Computed values

- gas-phase dissociative electron attachment e⁻ + SiHMe2 → SiMe2 + H⁻: r²SCAN-D4//ωB97X-D3(BJ) (remark: not checked against measurements) thermochemical threshold energy at 0 K 2.37 eV
- electron attachment to an isolated Si(SiH3)Cl2 molecule with dissociation into neutral SiCl2 and the SiH3⁻ anion: ωB97M-V//ωB97X-D3(BJ) (remark: not checked against measurements) thermochemical threshold energy at 0 K -0.04 eV